DFT results

Sn5S2Se2Te (R3m), +2.4% biaxial strain in the (10-10) plane | r2SCAN (remark: doubtful: the cells may differ in a second way, such as a distortion that only some of them made, so their differences needn't come from the stated change) | min. optical phonon freq. at Γ (imag. as negative) 25.62 1/cm
MgAs2S6 (C2/m) | r2SCAN (remark: doubtful: it relaxed to a cell whose proportions differ from the given one's by over 8%) | min. optical phonon freq. at Γ (imag. as negative) -62.58 1/cm
Ac₃O₄Br (P4/mmm, No. 123) | PBEsol | min. optical phonon freq. at Γ (imag. as negative) 34.47 1/cm | ⟨ε∞⟩ 4.392 | direction-averaged n(0) 2.096 | refractive index difference ne − no -0.112
Ac₃H₃I₂ClBr₃ (Cm, No. 8) | rVV10 | min. optical phonon freq. at Γ (imag. as negative) 43.93 1/cm
YSi2 (P6/mmm) | LDA | min. optical phonon freq. at Γ (imag. as negative) 124.8 1/cm
Zn₃BeTe₄ (P4̄m2, No. 115) | r2SCAN | min. optical phonon freq. at Γ (imag. as negative) 51.42 1/cm | Tr(κL)/3 at 300 K 14.37 W/m-K | lattice thermal conductivity κ⊥ (normal to c) at 300 K 15.27 W/m-K | c-axis component of the lattice thermal conductivity tensor at 300 K 12.56 W/m-K | direction-averaged lattice contribution to the thermal conductivity at 300 K with every element isotopically pure 15.04 W/m-K
HgAu₂GeTe₄ (I4̄2m, No. 121) | PBEsol | min. optical phonon freq. at Γ (imag. as negative) 18.55 1/cm
TiSe (P6₃/mmc, No. 194), uniaxial strain ∥ [0001]: +1%, transverse dimensions constant | HSE06 | min. optical phonon freq. at Γ (imag. as negative) 174.1 1/cm